Calculated properties

Formula; Space group; Case; experiment; Method; Remark; Result
(20-25) Cu3 Mg2 Rh1 surface; R-3m; -; -; r2SCAN meta-GGA; -; work function φ 3.88 eV
Mg1 Mn2 O6 Sn1; R3; -; -; r2SCAN+U; -; magnetic moment per atom 0.80 μB/atom
Ba2 Ca2 O1 Sb2; I4/mmm; -; -; AFQMC on cohesion (with the RPA's size correction); -; "AFQMC cohesive energy 4.09 eV/atom; relative correlation contribution to the cohesive energy 38 %"
half-Heusler LiZnAs; F-43m; -; -; r2SCAN meta-GGA; -; volume 17.2 Å³/atom
O6 Ra3 Ru1; C2/m; -; -; r2SCAN meta-GGA; -; "maximum hopping amplitude t_max of the frontier d bands 0.064 eV; energy spread of the frontier d-orbital levels 0.10 eV; frontier d-electron bandwidth W 0.83 eV; number of dimensions spanned by the strong hopping paths 3"
B2 In1 Ir2; I4/mmm; -; -; r2SCAN meta-GGA; -; "volumetric mass density 13.71 g/cm3; ΔE vs. competing phases 13 meV per atom; cohesion energy 6.04 eV/atom; total DOS at the Fermi energy 0.34 per eV per atom"
α-GaPO4; -; -; -; DD-r2SCANH with spin-orbit coupling; -; DD-r2SCANH minimum direct gap minus fundamental gap 0.12 eV
As1 Sb3 Te3; R-3m; -; -; r2SCAN meta-GGA; -; magnetic moment per atom 0.00 μB/atom
Li2 O4 Pb1 Si1; I-42m; -; -; r2SCAN meta-GGA; -; magnetic moment per atom 0.00 μB/atom
Au2 Cd1 Th1; Fm-3m; -; -; r2SCAN meta-GGA; -; E_f -0.64 eV/atom
MgAu3Ga2; P-3m1; (10-12) surface; -; r2SCAN meta-GGA; perhaps lowered by a distortion; specific surface energy 0.39 J m⁻²
C2 Nb1 Zr1; R-3m; -; -; r2SCAN with the coupling to phonons; -; r2SCAN Sommerfeld coefficient 4.67 mJ/(mol K²)
Ca1 S8 Y6; Fm-3m; -; -; r2SCAN meta-GGA; -; "modulus of rigidity (G) 53 GPa; tensile modulus 131 GPa"
hexagonal La2O3; P-3m1; -; "band gap 5.7 eV; La2O3 (C-form, Ia-3): optical gap 5.6 eV (film, onset of strong absorption, UV absorption edge)"; QSGW with the vertex; -; "E_g (QSGW with vertex corrections) 6.42 eV; smallest direct gap in vertex-corrected quasiparticle self-consistent GW 6.55 eV"
rock-salt CsF; Fm-3m; -; -; HSE06 hybrid DFT; -; theoretical smallest direct band-gap energy E_g,dir 7.49 eV
Ba1 Cu1 F1 Te1; P21/m; -; -; r2SCAN+rVV10; -; E_f -2.16 eV/atom